First-principles data

Task: estimate the DFT-PBEsol result for ScB4N5 in I-4.
Answer: orientationally averaged effective hole mass (harmonic average) 1.583 mₑ, VRH shear modulus G 145.9 GPa, Young's modulus (Voigt–Reuss–Hill average) 376.7 GPa, C11 452.8 GPa and C12 215.2 GPa

Task: estimate the DFT-PBEsol result for AgAlSiTe4 in I-4.
Answer: orientationally averaged effective hole mass (harmonic average) 0.245 mₑ